DFT results

[r²SCAN+rVV10//rev-vdW-DF2] SiH2I2–MoSi2(110) adsorption system (tetragonal substrate, molybdenum/silicon surface termination) (remark: the same calculation in rev-vdW-DF2 missed its lab check): surface binding energy of the adsorbate, E_b (negative if bound) = -2.76 eV, formation energy referenced to gas-phase HI, SiH4 and H2 = -4.16 eV
[r²SCAN+rVV10] Cu2O(100) slab with 5.6 bridge-bonded OH per nm² (native Cu oxide model), reaction O-H* + MoCl5 → O-MoCl4* + HCl at a full inhibitor layer of butanethiol (bound by BuSH + OH* → C4H9S* + H2O; 5.6 per nm²), less one molecule per cell,, 1.43 nm² supercell (remark: not checked against measurements): apparent activation energy relative to the separated reactants = -0.59 eV, activation barrier relative to the adsorbed state = 1.12 eV, shift of the transition-state energy by the inhibitor, inhibited less uninhibited surface, each at its best site = 1.65 eV, energy of the adsorbed products relative to the separated reactants = -0.76 eV, reaction energy from the separated reactants to the separated products = -0.88 eV
[rev-vdW-DF2] bare Ru(0001) surface, ordered monolayer of the carboxylic acid C13H23F3O2 (R-COOH → RCOO* + ½ H2, R = 12,12,12-trifluorododecyl), molecules packed at 4.54 per nm², 2 to a cell (remark: this kind of calculation missed its lab check): adlayer thickness from the outermost atom of the uncoated surface to that of the adsorbates, disregarding hydrogen = 15.9 Å
[transition-state theory on HSE06-D3(BJ)//r²SCAN+rVV10] amorphous TiO2 with 4.1 OH/nm², tricarbonyl(trimethylenemethane)ruthenium adsorbed on a full inhibitor layer of bis(dimethylamino)dimethylsilane (bound by SiMe2(NMe2)2 + H* → SiC4H12N* + C2H7N; 2.0 per nm²), 10 Pa gas pressure, 1.46 nm² cell (remark: not checked against measurements; one patch of a glass that a learned potential made; with estimated vibrations): log10 of the equilibrium fractional coverage by the intact molecule at 250 °C, ignoring reactions = -8.0
[r²SCAN-D4//PBE0-D3(BJ)] gas-phase reaction MoF(OH)4 → MoF(OH)3 + OH (remark: not checked against measurements): bond dissociation enthalpy (BDE) at 298 K = 357.7 kJ mol⁻¹
[r²SCAN ΔSCF on r²SCAN+rVV10 geometries] Mo(110), with half a layer of O in threefold hollows (2×1), F atom (bonded to 3 Mo of the surface) of reacted SiF4 (split into F3Si (on O) and F (on Mo)), coverage 0.89 per nm² (remark: not checked against measurements; other products may be lower): BE(F 1s) + Φ(adsorbate-free surface) − BE(F 1s, F bonded to Si in SiF4 gas) = -5.10 eV, initial-state contribution to the fluorine 1s chemical shift from fluorine bonded to silicon in SiF4 vapour, corrected by adding the adsorbate-free substrate's work function = -0.38 eV, F 1s core-level shift minus its initial-state part, both relative to F bonded to Si in gas-phase SiF4 and with the adsorbate-free surface work function added = -4.72 eV
[PBE0-D3(BJ)] the gas-phase reaction BH2(OMe) → BH2 + OMe: B-O bond distance to the departing ligand in the reactant complex = 1.339 Å, total bond order to the leaving ligand (Wiberg-Mayer analysis) = 1.30, reciprocal of the compliance constant of the bond that breaks = 708 N/m, Bader fragment charge of the leaving ligand before dissociation = -0.77 e, vertical electronic dissociation energy (unrelaxed fragments) = 601 kJ mol⁻¹
[DFT-PBEsol] (OH + H)/Ge(100)-(2×1) with one pair on every dimer and all pairs oriented alike along the row, band of the C-C stretch of CH3 bonded to C (mixed with the N-C stretch of CH3 bonded to N; rock of CH3 bonded to C; the lower in wavenumber of 2 such; one mode per cell) at the reacting site after the step O-H* + Hf(NEtMe)4 → O-Hf(NEtMe)3* + HNEtMe, cell area 1.3 nm² (remark: the product may have lower forms): ν̃_harm = 991 cm⁻¹
[transition-state theory on HSE06-D3(BJ)//r²SCAN+rVV10] ZnF2(110), ligand transfer F* + Si(CH3)4 → CH3* + SiF(CH3)3, which hands CH3 to a top Zn atom (originally bonded to 5 F), 1.65 nm² cell (remark: r2SCAN+rVV10 missed its lab check on barriers): log10(k/s⁻¹) from the adsorbed state at 150 °C = -9.0, log10(k/s⁻¹) from the adsorbed state at 250 °C = -4.8, log10(k/s⁻¹) from the adsorbed state at 350 °C = -1.9
[DFT-PBEsol] hydroxylated monoclinic HfO2(001) slab carrying 7.6 bridging OH groups per square nanometer, band of the O-H stretch of weakly hydrogen-bonded OH bonded to two Hf (2 modes per cell) at the reacting site after the step O-H* + HfCl4 → O-HfCl3* + HCl, cell area 1.1 nm² (remark: such values missed their lab check in r2SCAN+rVV10; the product may have lower forms): ω_harm (intensity-weighted mean) = 3593 cm⁻¹
[detailed balance with unit sticking on r²SCAN+rVV10//rev-vdW-DF2] Co(acac)2 adsorbed on Al/Co-terminated CoAl(110), acac: acetylacetonate (remark: the same calculation in rev-vdW-DF2 missed its lab check on binding energies; may be bound too weakly, as this method favours another spin; the slab's lower magnetic state isn't used): common logarithm of the desorption rate coefficient k_des in s⁻¹ at 200 °C = -8.3, common logarithm of the desorption rate coefficient k_des in s⁻¹ at 300 °C = -3.0, common logarithm of the desorption rate coefficient k_des in s⁻¹ at 400 °C = 0.7
[DFT (r2SCAN)] InGaZnO4 with an amorphous structure, O atom (bonded to 2 In and 1 Ga; 3.06 Å from the defect) at an O vacancy holding two H (charge +2; as one H on metal and a hydroxyl; the missing O was bonded to 2 In, 1 Ga and 1 Zn; nearest metals In at 2.0 Å, Zn at 2.1 Å, Ga at 2.3 Å, In at 2.8 Å and Zn at 3.2 Å) (remark: such values missed their lab check; a learned potential made the glass): ¹⁷O NMR quadrupolar coupling parameter C_Q = 4.14 MHz, η_Q = 0.44
[hybrid DFT (HSE06)] cubic indium(III) oxide, Au_i (remark: a lower state may be missing; spin-orbit coupling matters here, and is left out; less sure for a partly filled d or f shell; a charge may not be stable; the host's gap may be too narrow; this method missed its lab check): transition level ε(2+/3+) measured from the VBM = 0.76 eV, transition level ε(2+/3+) measured down from the CBM = 1.85 eV, transition level ε(+/2+) measured from the VBM = 0.78 eV, transition level ε(+/2+) measured down from the CBM = 1.82 eV
[DFT (r2SCAN)] 4H-silicon carbide, nearest-neighbor O_i–B_Si pair, 4H phase, q = -1, Si lattice site with 4 Si–C distances of 1.89–1.90 Å (remark: such values missed their lab check): initial-state C 1s core-level binding energy shift relative to the pristine crystal for an atom 1.8 Å from the defect center = -1.09 eV, initial-state C 1s core-level binding energy shift relative to the pristine crystal for an atom 2.0 Å from the defect center = 0.38 eV, initial-state C 1s core-level shift (CLS) in binding energy vs. pristine bulk, mean over 2 atoms 2.1 Å from the defect centre = -0.63 eV, initial-state Si 2p core-level binding energy shift relative to the pristine crystal for an atom 2.5 Å from the defect center = -0.19 eV, initial-state Si 2p core-level shift (CLS) in binding energy vs. pristine bulk, mean over 2 atoms 2.9 Å from the defect centre = -0.54 eV, initial-state Si 2p core-level binding energy shift relative to the pristine crystal, averaged over 2 atoms at 3.1 Å from the defect center (lower value of 2 inequivalent site types at that distance) = -0.71 eV
[hybrid DFT (HSE06)] AlN (aluminum nitride), Li diffusing interstitially, path: the lowest for long-range travel along one line, charge +1 (remark: not checked against measurements): migration energy ΔE_m = 1.42 eV, pressure derivative of the migration barrier, dE_m/dP = 1.7 Å^3, slope of migration energy vs. tensile biaxial strain in the (001) plane = -99 meV/%, change in migration barrier per unit tensile strain, uniaxial stress along [100] = -35 meV/%
[r²SCAN ΔSCF on r²SCAN+rVV10 geometries] bare Ir(111), Pt atom (in C9H15Pt; bonded to 8 C) of the adsorbed product of the step Pt(MeCp)Me3 → C9H15Pt* + H* (Pt(MeCp)Me3 dissociates at a C-H bond of the ring's methyl), coverage 0.98 per nm² (remark: not checked against measurements; the product may have lower forms; a charge-transfer final state, so the main line may lie higher; less sure for a transition metal in a compound): core-level Pt 4f7/2 binding-energy shift (relative to Pt bonded to 8 C in gaseous Pt(MeCp)Me3, after adding the adsorbate-free surface's work function) = -0.07 eV, final-state (screening) part of the Pt 4f7/2 shift (relative to Pt bonded to 8 C in gaseous Pt(MeCp)Me3, after adding the adsorbate-free surface's work function) = -2.48 eV
[r²SCAN-D4//PBE0-D3(BJ)] the gas-phase reaction SiEt4 → SiEt3 + Et: bond dissociation enthalpy (BDE) at 298 K = 333.7 kJ mol⁻¹
[hybrid DFT (HSE06)] quartz (silicon dioxide) (space group P3221), B_i, lowest-energy configuration for each charge state (remark: it may have changed its form; not checked against measurements): ΔE_form (+2% biaxial strain, (001) plane, q = +1, E_F at VBM) = -84 meV
[DFT (r2SCAN)] S-doped GaAs (F-43m, 6.9×10²⁰ cm⁻³, 3.12% of As sites substituted), non-SOC calculation, ordered array of neutral impurities, host at its undoped r2SCAN lattice constants (remark: not checked against measurements): energy shift of the top of the valence band on doping, with the cores of the host atoms lined up = -0.080 eV, spectral weight P_Km(k) of the valence band edge state = 98 %, sulfur character of the valence band edge = 1.3 %, ΔE_C on doping (host-core aligned) = -0.158 eV, retained spectral weight at the conduction band minimum (CBM) = 86 %, proportion of the CBM wavefunction residing on S = 3.2 %
[scalar-relativistic Hartree-Fock] single gas-phase pair of neutral Si and P atoms, lowest-energy electronic solution found, vs. two non-interacting atoms (remark: not checked against measurements): interatomic potential energy U(r) at r = 1.5 Å = 5.422 eV, interatomic potential energy U(r) at r = 1.6 Å = 2.390 eV, interatomic potential energy U(r) at r = 1.8 Å = -0.431 eV
[PBE0-D3(BJ)//ωB97X-D3(BJ)] Ti(NH2)⁻ + Cl dissociation channel of electron attachment to an isolated TiCl(NH2) molecule (remark: not checked against measurements): reaction threshold energy from thermochemistry at 0 K = 4.44 eV
[DFT (LDA)] Hf0.5Zr0.5O2 in the antipolar Pbca structure, dual-substituted on the cation sublattice with 6.25% Ca and 12.5% Nb, σ = 0, single SQS configuration, Hf13Zr13Nb4Ca2O64 (remark: not checked against measurements): smallest of the three pseudocubic lattice parameters = 4.962 Å, b_pc (a_pc ≤ b_pc ≤ c_pc) = 5.018 Å, largest of the three pseudocubic cell lengths = 5.193 Å
[rev-vdW-DF2] substitutional C at the Ti site 4.0 Å below the Al-terminated Al3Ti(110) surface, off-site relaxation of C: z(C) − z(top atoms of clean surface) = -5.28 Å, deviation of the carbon atom from the regular lattice position = 1.80 Å, distance between C and the closest Ti atom = 1.98 Å, distance between C and the closest Al atom = 1.98 Å, C Bader charge = -2.64 e, maximum host-atom displacement = 0.21 Å
[rev-vdW-DF2] the reaction 2 Ir(acac)3(g) + 9 Al(N(CH3)2)3(g) → Ir2Al9(s) + 15 CH3NCH2(g) + 12 C2H4(g) + 12 HCN(g) + 12 CO(g) + 45/2 H2(g) + 6 CH4(g), acac: acetylacetonate (remark: this method missed its lab check, putting depositions too far uphill): electronic energy of reaction = 61.36 eV, ΔG at 200 °C with each gas at 1 bar = 3.51 eV, ΔG at 300 °C with each gas at 1 bar = -6.68 eV, ΔG at 400 °C with each gas at 1 bar = -16.86 eV